Calculations on Zn4AuP7 (space group P1) (close pair) with BEEF-vdW yield a theoretical largest energy gap near the Fermi level of 0.550 eV and a theoretical energy of the lowest unoccupied state relative to the highest occupied state of 0.550 eV.
Calculations on the (100) surface of Y4CSn2 (space group I4/mmm) (7.1 Å film) with HSE06 (remark: doubtful: it includes the strain energy of another functional's geometry) yield a surface energy σ of 1.25 J m-2.
Calculations on a (101)-oriented surface of CaNi4Sn2 (space group I4/mcm) (13.6-Å-thick slab) with HSEsol yield a theoretical energy gap of 0.00 eV.
With PBEsol, we obtain for Sr2PtZn3Ga4 (space group C222) a DOS near EF (about ±0.4 eV) of 0.427 states/eV per atom.
Calculations on a Ge_{In} center (6-fold site) in Ni2AgIn (space group P-3m1) (1 out of 9) with PBEsol yield a substitution energy E_sub of -0.61 eV.
With LDA, we obtain for a neutral Hg_{Mg} center in MgHgZn2Te4 (space group P3m1) (32-atom supercell, referenced to the pure elements) an energy of formation of 1.36 eV.
With HLE17, we obtain for a (100)-oriented surface of MgCdS2 (space group P-4m2) (14.2-Å-thick slab) an E_vac − E_CBM of 4.47 eV.
Calculations on a Mn_{Ag} center (next to 3 Ag and 5 Te) in Ag2Te2Se (space group P-1) (1 out of 12) with r2SCAN (remark: doubtful: the moment doesn't fit the electron count, so bands are partly filled on this k-mesh) yield a net spin magnetic moment per cell of 4.223 Bohr magnetons and a maximum spin magnetic moment on a single atom of 4.164 Bohr magnetons.
With PBEsol, we obtain for RaHfS3 (space group Pm) a lattice constant a of 4.971 Å, a unit cell dimension b of 4.971 Å and a unit-cell parameter c of 4.971 Å.
Calculations on LaAu2ZnGa (space group F222) with HSE06 yield a mean atomic volume of 21.3 Å3/atom.
Calculations on Co substituting for Ni in NiBiTe (space group Pmn21) (1 in 8) with r2SCAN yield a DOS near EF (about ±0.4 eV) of 0.522 states/eV per atom.
With HSE06, we obtain for a (100)-oriented surface of SrAg4 (space group I4/mmm) (8.6-Å-thick slab) (remark: doubtful) a DOS near EF (about ±0.2 eV) of 0.323 states/eV per atom.
Calculations on TaTi2Fe (space group Ama2) with LDA (remark: doubtful: it includes the strain energy of another functional's geometry) yield a Ta3Fe–Ti3Fe mixing energy (Pm-3n endmembers as reference) of -13.82 meV per atom.
Calculations on a (110)-oriented surface of La2AsSe (space group P4/mmm) (12.1-Å-thick slab) with PBEsol yield a surface energy σ of 0.61 J m-2.
Calculations on Sr3Fe2SnO9 (space group P-3m1) with MACE-MPA-0 (machine-learned potential) yield a mean atomic volume of 12.7 Å3/atom.
With HSE06+D3(BJ), we obtain for a Se_{S} center (site 3 of 7) in TaW3S7Te (space group P3m1) (1 out of 28) a DOS near EF (about ±0.4 eV) of 0.169 states/eV per atom.